Calculated properties

Rh2Sn on Ge(001) by r2SCAN with HSE06 band edges (remark: this method failed its lab check) -> n-type Schottky barrier height 0.61 eV, p-type Schottky barrier height 0.04 eV
HfB2/BAs(001) Schottky junction by r2SCAN with HSE06 band edges (remark: this method failed a lab check: a barrier's change between two contacts on one III–V crystal; this method failed a lab check: a barrier's change between two nitrides or other such compounds on Si or Ge) -> n-type Schottky barrier height 1.22 eV, p-type Schottky barrier height 0.54 eV
HfW2(110) on BaSiN2(010) by r2SCAN+rVV10 with HSE06 band edges (remark: this method failed a lab check: a barrier's change between two metals on one substrate) -> n-type Schottky barrier height 0.91 eV, p-type Schottky barrier height 3.23 eV
PtSb(10-10) on MoSe2(0001) by r2SCAN+rVV10 with HSE06 band edges (remark: this method failed a lab check: a barrier's change between two metals on one substrate) -> n-type Schottky barrier height 0.70 eV, p-type Schottky barrier height 0.70 eV
Y2O3(110) with a Ga(010) overlayer by r2SCAN+rVV10 with HSE06 band edges -> n-type Schottky barrier height 1.79 eV
a-Ga0.8Ti0.2O1.6 on GaN by r2SCAN with hybrid band edges (remark: a learned potential made the glass; this method failed a lab check: barrier for electrons) -> electron tunneling barrier 0.896 eV
YPb3/SiGe(110) Schottky junction by r2SCAN with HSE06 band edges (remark: this method failed its lab check) -> n-type Schottky barrier height 0.43 eV, p-type Schottky barrier height 0.61 eV
P4/mmm MnPt(110) on P43212 Cu2S(100) by r2SCAN+rVV10 with HSE06 band edges (remark: this method failed a lab check: a barrier's change between two metals on one substrate) -> n-type Schottky barrier height 0.67 eV, p-type Schottky barrier height 0.65 eV